Calculations on In_4 on α-Al2O3(0001) with 15.3 μ-OH per nm² (hydroxylated surface) (no reaction with the surface) with DFT-PBEsol (remark: the same calculation in r2SCAN+rVV10 missed its lab check) yield an energy of the heaped or upright form less the flat-lying form of 0.35 eV.
With rev-vdW-DF2, we obtain for Ir_5 on clean MgO(100) (no reaction with the surface) (remark: the same calculation in r2SCAN+rVV10 missed its lab check; a larger cell may hold a lower, longer shape; the flat form isn't level) an energy of the heaped or upright form less the flat-lying form of -1.42 eV.
With rev-vdW-DF2, we obtain for an adsorbed tin cluster of 4 atoms on graphene (no reaction with the surface) (remark: the same calculation in r2SCAN+rVV10 missed its lab check; the heaped form may be barely stable, or a saddle) an energy of the heaped or upright form less the flat-lying form of 0.31 eV.
Calculations on Sn_6 cluster adsorbed on Ti(0001) (no reaction with the surface) with RPBE (remark: the same calculation in r2SCAN+rVV10 missed its lab check; the slab's magnetism may be an artefact) yield an energy of the heaped or upright form less the flat-lying form of 0.58 eV.
Calculations on Mn_5 cluster on the clean Ti-terminated TiN(111) surface (no reaction with the surface) with DFT-PBEsol (remark: the same calculation in r2SCAN+rVV10 missed its lab check; the slab's magnetism may be an artefact) yield an energy of the heaped or upright form less the flat-lying form of 1.18 eV.
Calculations on W_5 on bare wz-ZnO(10-10) (no reaction with the surface) with DFT-PBEsol (remark: the same calculation in r2SCAN+rVV10 missed its lab check; a larger cell may hold a lower, longer shape; rests on an intact structure that is metastable against reacting with the surface; the flat form isn't level) yield an energy of the heaped or upright form less the flat-lying form of -1.46 eV.
With DFT-PBEsol, we obtain for a 4-atom Ag cluster on θ-TaN(0001), with a full layer of NH in the places of the next N (unreacted with the surface) (remark: the same calculation in r2SCAN+rVV10 missed its lab check; a larger cell may hold a lower, longer shape; an idealized termination) an energy of the heaped or upright form less the flat-lying form of -0.36 eV.
Calculations on Cu_3/4H-SiC(0001) with each topmost Si atom capped by one H (no reaction with the surface) with r2SCAN+rVV10 (remark: this method missed its lab check; rests on an intact structure that is metastable against reacting with the surface) yield an energy of the heaped or upright form less the flat-lying form of -0.33 eV.
Calculations on a 4-atom Ag cluster on Si(100)-(2×1), with one H on each dimer atom (unreacted with the surface) with r2SCAN+rVV10 (remark: this method missed its lab check; rests on an intact structure that is metastable against reacting with the surface; the flat form isn't level) yield an energy of the heaped or upright form less the flat-lying form of 0.14 eV.
With RPBE, we obtain for a 5-atom Co cluster on Ru(0001) (unreacted with the surface) (remark: the same calculation in r2SCAN+rVV10 missed its lab check) an energy of the heaped or upright form less the flat-lying form of 1.06 eV.
With rev-vdW-DF2, we obtain for Pt_4 cluster on monolayer WSe2 (no reaction with the surface) (remark: the same calculation in r2SCAN+rVV10 missed its lab check) an energy of the heaped or upright form less the flat-lying form of -1.41 eV.
Calculations on Rh_4 adsorbed on TMS-functionalized α-cristobalite SiO2(101) (2.4 O-TMS and 2.4 OH groups per nm²) (no reaction with the surface) with DFT-PBEsol (remark: the same calculation in r2SCAN+rVV10 missed its lab check; may include a change of the surface itself; an atom lies within the surface; rests on an intact structure that is metastable against reacting with the surface; the flat form isn't level) yield an energy of the heaped or upright form less the flat-lying form of -0.86 eV.
Calculations on Pd_6 on clean tetragonal W2N(001) (β-Mo2N structure) (no reaction with the surface) with RPBE (remark: the same calculation in r2SCAN+rVV10 missed its lab check; the surface is metastable, as it has a lower form; the flat form isn't level) yield an energy of the heaped or upright form less the flat-lying form of 1.19 eV.
With rev-vdW-DF2, we obtain for a 3-atom Cu cluster on the bare, p(2×2)-reconstructed Ge(100) surface with buckled dimers (no reaction with the surface) (remark: the same calculation in r2SCAN+rVV10 missed its lab check; may include a change of the surface itself; an atom lies within the surface) an energy of the heaped or upright form less the flat-lying form of -0.37 eV.
Calculations on a 6-atom gold cluster supported on monolayer HfS2 in the 1T phase (no reaction with the surface) with HSE06+D3(BJ)//r2SCAN+rVV10 (remark: the same calculation in r2SCAN+rVV10 missed its lab check; the flat form isn't level) yield an energy of the heaped or upright form less the flat-lying form of 0.23 eV.
With RPBE, we obtain for Al_5 adsorbed on pristine β-Mo2N(001) (no reaction with the surface) (remark: the same calculation in r2SCAN+rVV10 missed its lab check) an energy of the heaped or upright form less the flat-lying form of 0.53 eV.